o-Ni<sub>4</sub>B<sub>3</sub> by PBEsol -> bulk modulus 283 GPa
half-Heusler ZrPdSn by r2SCAN+rVV10 -> total magnetic moment per atom 0.00 μB per atom
cubic HfAu<sub>2</sub>Zn (No. 225) by r2SCAN -> total magnetic moment per atom 0.00 μB per atom
orthorhombic Lu<sub>2</sub>Mo<sub>3</sub>O<sub>12</sub> (No. 60), Co-on-Lu substitution (Co<sub>Lu</sub>) by the study of a defect (r2SCAN, against HSE06's band edges) -> formation energy of the defect with the Fermi level at mid-gap, under growth conditions that favour it 1.19 eV
orthorhombic CoRhAs (No. 62) by r2SCAN -> largest local moment 0.85 μB, saturation magnetisation μ_0M_s 0.25 T, absolute spin polarisation at the Fermi level 48 %, lowest energy among non-FM spin configurations, referenced to FM 7 meV per magnetic atom
Sb3AsTe6 (Cm) by r2SCAN+D4 -> computed minimum vertical gap of the isolated monolayer minus its band gap 0.20 eV, isolated-layer ionization energy IE (work function if metallic) 4.91 eV, vacuum level offset ΔE<sub>vac</sub> between the two sides of an isolated layer 0.01 eV, computed E<sub>g</sub>(monolayer) − E<sub>g</sub>(bulk) 0.27 eV, total magnetic moment per area of an isolated single layer 0 μB per nm²
triclinic PdCd<sub>8</sub>Sn<sub>7</sub>Sb<sub>8</sub>As<sub>8</sub> (No. 1) by r2SCAN+rVV10 -> bulk modulus 51 GPa
triclinic Lu<sub>17</sub>Al<sub>6</sub>MoO<sub>36</sub> (No. 1) by r2SCAN (remark: the magnetic order is undecided) -> largest local moment 1.69 μB, saturation magnetisation μ_0M_s 0.05 T, lowest energy among non-FM spin configurations, referenced to FM 0.0 meV per magnetic atom
TlSbTe2 (R-3m) by r2SCAN -> ΔH<sub>f</sub> -0.26 eV atom⁻¹
cubic Nb<sub>6</sub>PtAu (No. 200) by r2SCAN -> modulus of elasticity in shear 81 GPa, modulus of elasticity in tension 215 GPa
trigonal LiCePd<sub>2</sub>As<sub>2</sub> (No. 164) by r2SCAN -> bulk modulus 93 GPa
tetragonal MgZn<sub>3</sub>Se<sub>4</sub> (No. 121) by HSE06 -> total magnetic moment per atom 0.00 μB per atom
hexagonal InTaSe<sub>2</sub> (No. 187) by r2SCAN -> modulus of elasticity in shear 24 GPa, modulus of elasticity in tension 61 GPa
antiperovskite Sc<sub>3</sub>InN (No. 221) by PBEsol -> ΔH<sub>f</sub> -1.23 eV atom⁻¹
triclinic Pt<sub>3</sub>Zr(SO<sub>4</sub>)<sub>4</sub> (No. 1) by r2SCAN -> total magnetic moment per atom 0.00 μB per atom
trigonal Ti<sub>2</sub>NbO<sub>6</sub> (No. 162), (10-12) face by r2SCAN -> work function Φ 4.36 eV